[r2SCAN] amorphous mixed oxide of indium, gallium and zinc in the atomic proportions 3:2:1, Ga atom (neighbours O at 1.83, 1.88 and 1.89 Å; H at 1.58 Å; nearest metal In at 3.07 Å; 1.58 Å from the defect) at an O vacancy holding two H (charge 0; as two H on metals; the missing O was bonded to 2 In and 2 Ga; nearest metals Ga at 1.6 Å, Ga at 1.9 Å, In at 2.9 Å, In at 3.4 Å and In at 3.5 Å) (remark: such values missed their lab check; a learned potential made the glass; includes a lasting rearrangement of the glass): quadrupole coupling C_Q of ⁷¹Ga = 17.5 MHz, field-gradient asymmetry η = 0.66